Calculated properties

At the PBEsol, with the gap widened to HSE06's level, tetragonal AgAl3Sb2Te2 (space group #115) shows a high-frequency dielectric constant with the band gap corrected to the HSE06 value of 8.7 and a static permittivity εs (HSE06-corrected band gap) of 10.3.
At the PBEsol, with the gap widened to HSE06's level, cubic cadmium thioindate shows a high-frequency dielectric constant with the band gap corrected to the HSE06 value of 6.3 and a static permittivity εs (HSE06-corrected band gap) of 12.8.
At the PBEsol, with the gap widened to HSE06's level, defect chalcopyrite mercury selenogallate (space group #82) shows a high-frequency dielectric constant with the band gap corrected to the HSE06 value of 7.3 and a static permittivity εs (HSE06-corrected band gap) of 12.1.
According to PBEsol, with the gap widened to HSE06's, CuAl3P2Se2 (space group P-4m2) has a high-frequency dielectric constant with the band gap corrected to the HSE06 value of 6.9 and a static permittivity εs (HSE06-corrected band gap) of 9.0.